Calculations on the band of the in-plane vibration of H bonded to three Mo (the higher in wavenumber of 2 such; one mode per cell) at the reacting site before the step Et* + H* → C2H6 (earlier: C2H6 dissociates at a bond to H) on clean Mo(110) (A_cell = 1.1 nm²) with r2SCAN+rVV10 (remark: such values missed their lab check in r2SCAN+rVV10) yield a harmonic frequency of 869 cm⁻¹ and a harmonic frequency of the deuterated isotopologue (D replacing H) of 615 cm⁻¹.